Computed values

When the reaction O-H* + SiH(NMe2)3 → O-SiH(NMe2)2* + HNMe2 (SiH(NMe2)3 = tris(dimethylamino)silane) at a full inhibitor layer of (dimethylamino)trimethylsilane (bound by SiMe3(NMe2) + H* → SiC3H9* + C2H7N; 2.8 per nm²), less one molecule per cell, on amorphous SiO2 with 4.1 OH per nm² (1.45 nm² cell, gas at 10 Pa) is calculated with transition-state theory on optB88-vdW//r2SCAN+rVV10 (remark: not checked against measurements; a higher saddle may lie on the way; an unconfirmed saddle; one patch of a glass that a learned potential made; the by-product is still bonded; the slab has a lower form; with estimated vibrations), the log10 of the net rate per site in s⁻¹ at 150 °C, ignoring competing reactions is -3.6, the log10 of the net rate per site in s⁻¹ at 250 °C, ignoring competing reactions is -3.5 and the log10 of the net rate per site in s⁻¹ at 350 °C, ignoring competing reactions is -3.4.